Simulation summary

tungsten impurity at the CSL Σ5 (310)[001] symmetric tilt boundary in fcc rhodium, one solute atom per 0.91 nm² by DFT-r2SCAN (remark: only its sign was checked against measurements) -> free-surface minus interface segregation energy per solute atom (Rice-Wang, negative = embrittling), with the most stable site on either fracture surface -0.14 eV, segregation-induced change in ideal work of fracture per unit area, solute at its most stable site on either fracture surface -0.02 J m-2
product complex of the gas-phase ligand exchange Nb((CH3)3CN)(N(CH3)2)3 + AlCl3 → Nb((CH3)3CN)(N(CH3)2)2Cl + Al(N(CH3)2)Cl2, singlet by ωB97M-V//ωB97X-D3(BJ) (remark: not checked against measurements) -> enthalpy change from the free reactants at 298 K -263.2 kJ/mol
amorphous indium gallium zinc oxide with an atomic ratio of In:Ga:Zn = 1:3:6, O atom (of a hydroxyl; neighbours Zn at 1.92 Å (which has 4 O), Zn at 2.05 Å (3 O); H at 0.982 Å; 0.98 Å from the defect) at interstitial H (charge -1; as a hydroxyl; nearest metals Zn at 2.5 Å, Zn at 2.5 Å, Zn at 2.6 Å, Zn at 2.8 Å and Zn at 3.0 Å) by HSE06 on r2SCAN geometries (remark: such values missed their lab check; a learned potential made the glass; it may ionize in a larger cell; metals trap two of the electrons, and in HSE06 such forms are almost never as stable as charge +1) -> ¹⁷O quadrupole coupling constant (C_Q) -5.35 MHz, asymmetry η$_{Q}$ of the quadrupole coupling tensor 0.74
bare (110) face of tungsten, reaction SiMe2(nOct)(NMe2) → SiMe2(nOct)* + NMe2* (SiMe2(nOct)(NMe2) = (dimethylamino)dimethyl(octyl)silane), 1.48 nm² cell by optB88-vdW//r2SCAN+rVV10 (remark: r2SCAN+rVV10 missed its lab check on barriers; a lower path may exist; crowded by its periodic images) -> activation barrier from the adsorbed state 0.96 eV, energy of the transition state with respect to the separated reactants -1.10 eV
BC/δ-Ni$_{2}$Si(100) (Ni-terminated, axes b < a < c) by rev-vdW-DF2 -> nearest surface Si distance from adsorbate B 2.00 Å, nearest surface Ni distance from adsorbate B 2.03 Å, nearest surface Si distance from adsorbate C 1.84 Å, nearest surface Ni distance from adsorbate C 1.93 Å, B–C bond distance in the adsorbate 1.46 Å
In-Ga-O in the amorphous phase (In:Ga at. ratio 1:2), In atom (neighbours O at 2.06, 2.10, 2.18, 2.23, 2.32 and 2.33 Å; nearest metal Ga at 2.98 Å; 5.95 Å from the defect) at an O vacancy (charge +1; the missing O was bonded to 4 Ga; nearest metals Ga at 1.9 Å, Ga at 2.3 Å, Ga at 2.3 Å, Ga at 2.4 Å and Ga at 3.2 Å) by DFT-r2SCAN (remark: not checked against measurements; a learned potential made the glass; this method's Ga and In couplings were 30 to 70% too small in two measured radicals; the isotropic part lacks core polarization; this form is never the stable one in HSE06) -> isotropic hyperfine parameter a for In-115 19.3 MHz, ¹¹⁵In A-tensor principal value (smallest by absolute value) 16.5 MHz, principal ¹¹⁵In hyperfine coupling constant of intermediate magnitude 17.3 MHz, A$_{max}$(¹¹⁵In) (hyperfine principal value of largest magnitude) 24.2 MHz
adlayer of ScCp on Al/Sc-terminated Al3Sc(111), 2.03 nm² cell by rev-vdW-DF2 (remark: not checked against measurements) -> average formation energy per adsorbate at a coverage of 0.5 nm⁻², relative to bulk Sc and gas-phase CH$_{4}$ and H$_{2}$ 3.56 eV, average formation energy per adsorbate at a coverage of 1.0 nm⁻², relative to bulk Sc and gas-phase CH$_{4}$ and H$_{2}$ 3.53 eV, average formation energy per adsorbate at a coverage of 1.5 nm⁻², relative to bulk Sc and gas-phase CH$_{4}$ and H$_{2}$ 3.53 eV, average formation energy per adsorbate at a coverage of 2.0 nm⁻², relative to bulk Sc and gas-phase CH$_{4}$ and H$_{2}$ 3.54 eV, average formation energy per adsorbate at a coverage of 2.5 nm⁻², relative to bulk Sc and gas-phase CH$_{4}$ and H$_{2}$ 3.55 eV, average formation energy per adsorbate at a coverage of 3.0 nm⁻², relative to bulk Sc and gas-phase CH$_{4}$ and H$_{2}$ 3.57 eV
β-phase Si$_{3}$N$_{4}$ (0001) surface with areal densities of 6.0 NH$_{2}$/nm² and 6.0 NH/nm², band of the bend of NH bonded to two Si (the higher in wavenumber of 2 such; one mode per cell) at the reacting site before the step N-H* + SiMe2(NMe2)2 → N-SiMe2(NMe2)* + HNMe2, 1.5 nm² cell by r2SCAN+rVV10 (remark: such values missed their lab check in r2SCAN+rVV10) -> vibrational frequency in the harmonic approximation 1213 cm^-1, harmonic vibrational frequency upon H-to-D isotopic substitution 1017 cm^-1
gaseous ZrCl3(OAc), name: (acetato)trichlorozirconium by binary-encounter-Bethe (BEB) theory on Hartree-Fock orbitals with an ωB97M-V threshold (remark: not checked against measurements; Hartree-Fock's electronic state may differ from DFT's) -> total ionization cross section at an incident electron energy of 100 eV 18.2 Å², total ionization cross section at an incident electron energy of 200 eV 14.8 Å², total ionization cross section at an incident electron energy of 500 eV 8.83 Å², total ionization cross section at an incident electron energy of 1000 eV 5.39 Å²
reaction CHC* + O* → C2* + OH* on the Mo(111) surface by r2SCAN+rVV10//rev-vdW-DF2 (remark: not checked against measurements) -> Δ$_{r}$E for separately adsorbed species 0.27 eV
amorphous In-Ga-Zn oxide (In:Ga:Zn = 3:1:1), Ga atom (bonded to 4 O; to 5 O without the defect; 2.51 Å from the defect) at an O vacancy (charge +2; the missing O was bonded to 2 In, 1 Ga and 1 Zn; nearest metals Zn at 2.1 Å, In at 2.4 Å, Ga at 2.5 Å, In at 2.7 Å and Zn at 3.3 Å) by HSE06 on r2SCAN geometries (remark: such values missed their lab check; a learned potential made the glass; includes a lasting rearrangement of the glass) -> quadrupole interaction constant C_Q of the ⁷¹Ga nucleus 17.0 MHz
isolated Bi adatom on free-standing graphene containing a Stone-Wales defect, where it lands, in a periodic sheet of 72 atoms by r2SCAN+rVV10 -> work function Φ from the vacuum level on the atom's side 3.99 eV
amorphous indium gallium zinc oxide with an atomic ratio of In:Ga:Zn = 1:1:2, O atom (bonded to 2 In, 1 Ga and 1 Zn at 1.89 to 2.36 Å), defect-free, quenched sample 1 by r2SCAN with semicore states (remark: such values missed their lab check; a learned potential made the glass) -> ¹⁷O quadrupole coupling constant (C_Q) 3.90 MHz
diamond cubic Si [Fd-3m], Mg on Si's site, charge -1, spin 1/2, about C3v symmetry, nucleus: Si with 4 Si at 2.32 to 2.36 Å, 2.32 Å from the atom with the most spin, mean of 3 alike by r2SCAN on HSE06 geometries (remark: rough, as it's sensitive to the k-mesh; the isotropic part lacks core polarization) -> isotropic part of the ²⁹Si hyperfine tensor 2.60 MHz, axial component b of the ²⁹Si hyperfine tensor (A∥ = a + 2b) -2.39 MHz
amorphous InGaZnO4, O atom (bonded to 1 In, 1 Ga and 1 Zn; 2.81 Å from the defect) at interstitial H (charge -1; as H on metal; nearest metals In at 1.9 Å, In at 2.0 Å, Ga at 3.2 Å, Ga at 3.3 Å and Ga at 3.4 Å) by LAK on r2SCAN geometries (remark: such values missed their lab check; a learned potential made the glass; usually not the lowest form at this charge; includes a lasting rearrangement of the glass) -> ¹⁷O quadrupole coupling constant (C_Q) 4.54 MHz
fluorinated α-Al$_{2}$O$_{3}$ (0001) surface with an F coverage of 15.3 nm⁻², ligand transfer F* + AlCl(CH3)2 → Cl* + AlF(CH3)2, which hands Cl to a top Al atom (originally bonded to 3 O and 3 F), 1.37 nm² cell by transition-state theory on ωB97M-V//r2SCAN+rVV10 (remark: r2SCAN+rVV10 missed its lab check on barriers; a surface atom is also pulled from its site; the products lie above the transition state) -> base-10 logarithm of the forward rate per unoccupied site in s⁻¹, from the gas at 1 Torr, 150 °C -11.6, base-10 logarithm of the forward rate per unoccupied site in s⁻¹, from the gas at 1 Torr, 250 °C -9.3, base-10 logarithm of the forward rate per unoccupied site in s⁻¹, from the gas at 1 Torr, 350 °C -7.6, log10 of the surface reaction rate constant in s⁻¹ at 150 °C, from the adsorbed state -4.1, log10 of the surface reaction rate constant in s⁻¹ at 250 °C, from the adsorbed state -1.0, log10 of the surface reaction rate constant in s⁻¹ at 350 °C, from the adsorbed state 1.1
low quartz (silicon dioxide), Si-site Pd, net spin 1 μB at charge -1 and 0 μB at charge -2, in a metastable form at charge -2 by DFT-HSE06 (remark: a lower electronic state was found; other motions may carry the capture; one vibration describes it poorly; a lower state was found; such barriers missed their lab check, and real ones can be far lower) -> activation barrier for capture of an electron at charge -1, Marcus model 0.36 eV
Ag at the Σ27 (115)[1-10] symmetric tilt grain boundary in fcc Cu, substituting for Cu, 1.0 solute atoms per nm² by LAK + Landauer transport (remark: the same calculation in r2SCAN missed its lab check on pure metals' clean boundaries; may depend on the cell's size; may not be converged; the boundary changed form in its last relaxation) -> solute contribution to the specific grain boundary resistance 0.007 fΩ m², areal resistance 0.131 fΩ m², average reflection probability R 12.9 %, Landauer conductance divided by cross-sectional area 0.9820 ×10¹⁵ S/m²
Si$_{0.5}$Ge$_{0.5}$(100)-(2×1):H with one H per dimer atom, surface Ge atom (bonded to H and 2 Ge, and to Sn of the adsorbate; 0.1 Å above the adsorbate-free surface's top heavy atom) beside reacted Sn(NMe2)4 (split into C6H18N3Sn (on Ge) and C2H6N (on Si)), coverage 0.82 per nm² by HSE06 ΔSCF on r2SCAN+rVV10 geometries (remark: its lab check passed, but had no case like this; one random arrangement of the alloy; a 3p hole stands in for the 3d one; other products may be lower) -> Ge 3d5/2 core-electron binding energy (CEBE) from the adsorbate-free substrate's vacuum level on a scale anchored to one measured line 33.93 eV, Ge 3d5/2 CLS relative to the substrate component 0.25 eV
Br atom elimination from LaBr$_{2}$(NH$_{2}$) upon gas-phase electron capture to leave the LaBr(NH$_{2}$)⁻ anion by CCSD(T)//ωB97X-D3(BJ) (remark: not checked against measurements) -> E$_{th}$ (thermochemical, 0 K) 3.54 eV
amorphous Si$_{2}$N$_{2}$O surface model with NH$_{2}$, OH and NH groups at respective areal densities of 1.7, 3.4 and 3.4 nm⁻², reaction Ru(tmm)(CO)3 → Ru(tmm)(CO)2* + CO (Ru(tmm)(CO)3 = tricarbonyl(trimethylenemethane)ruthenium), 1.18 nm² cell, gas at 10 Pa by transition-state theory on r2SCAN+rVV10 (remark: this method missed its lab check on sticking probabilities; its edge-sharing tetrahedra may be unusually reactive; one patch of a glass that a learned potential made; the slab has a lower form; with estimated vibrations) -> Arrhenius activation energy E$_{a}$ with the adsorbed state as initial state, T = 250 °C 1.67 eV, log10(A / s⁻¹) for the reaction from the adsorbed state at 250 °C 13.3, log10 of the forward rate constant from the adsorbed state (s⁻¹) at 250 °C -2.7, lg(k$_{rev}$/s⁻¹), T = 250 °C 8.8, log10 γ (γ = reaction probability per collision) at 250 °C -14.0
a free-standing (111) film of 5 cation layers cut from polar orthorhombic (Pca21) HfO2, polar axis c, with 1 × (F⁻ added on the positive face and H⁺ added on the negative face) per 45 Å² cell by r2SCAN+rVV10 (remark: not checked against measurements) -> separation of cation layers 1 and 2 (layer 1 at the face with positive polarization charge) 2.943 Å, separation of cation layers 2 and 3 (layer 1 at the face with positive polarization charge) 2.936 Å, separation of cation layers 3 and 4 (layer 1 at the face with positive polarization charge) 2.943 Å, separation of cation layers 4 and 5 (layer 1 at the face with positive polarization charge) 2.927 Å
gaseous SiH2Cl, name: chlorosilyl radical by binary-encounter-Bethe (BEB) theory on Hartree-Fock orbitals with an ωB97M-V threshold (remark: not checked against measurements) -> Maxwell-averaged electron ionisation rate coefficient ⟨σv⟩ at T$_{e}$ = 2 eV 2.6e-16 m³/s, Maxwell-averaged electron ionisation rate coefficient ⟨σv⟩ at T$_{e}$ = 3 eV 1.9e-15 m³/s, Maxwell-averaged electron ionisation rate coefficient ⟨σv⟩ at T$_{e}$ = 5 eV 1.1e-14 m³/s, Maxwell-averaged electron ionisation rate coefficient ⟨σv⟩ at T$_{e}$ = 10 eV 5.6e-14 m³/s
perovskite (SrTiO$_{3}$)_4 containing 1 substitutional Ba at Sr positions, (001) film clamped to the lattice of SrRuO3, space group Pm, pseudocubic axes a ≤ b, single domain at 0 K and fixed strain by DFT (LDA) (remark: the same calculation in r2SCAN+rVV10 missed its lab check; for one orientation of the dopants; seems to include a switch that may be irreversible; the cell is polar, so this may be a frozen ferroelectric's response; its symmetry isn't settled; r2SCAN+rVV10 missed a lab check of how strain shifts anatase's soft mode; omits the quantum motion that keeps real SrTiO3 non-polar) -> out-of-plane polarization change ΔP$_{⊥}$ under a field of 1 MV/cm applied in the softer sense 39.13 μC/cm2, out-of-plane energy storage density at 1 MV/cm (softer polarity) 3.58 J/cm³